Calculated properties

Task: estimate the r2SCAN ΔSCF result for a Ga atom (with a share of the trapped electrons; neighbours O at 1.88, 1.90 and 1.91 Å; nearest metal In at 2.66 Å; 3.06 Å from the defect) at interstitial H (charge -1; as a hydroxyl; nearest metals Ga at 2.4 Å, Zn at 2.5 Å, Zn at 2.9 Å, Zn at 2.9 Å and Ga at 3.1 Å) in amorphous InGaZnO4 (cooled at 3 K/ps) (remark: not checked against measurements; a learned potential made the glass; metals trap two of the electrons, and in HSE06 such forms are almost never as stable as charge +1; without the cell's charged background, about 0.2 eV higher per unit of positive charge).
Answer: Ga 2p core-level shift (CLS) from the mean Ga binding energy in the pristine film -0.48 eV

Task: estimate the PBEsol ΔSCF on r2SCAN geometries result for interstitial H in beta-Ga2O3 [C2/m] (charge +1, atom: Ga with 4 O at 1.80 to 1.94 Å, 2.4 Å from the defect) (remark: such values missed their lab check, which had only other elements).
Answer: Ga 2p BE shift referenced to the same crystallographic site in the pristine host 0.68 eV and ΔE_B(Ga 2p) relative to the perfect-crystal Ga site average 0.75 eV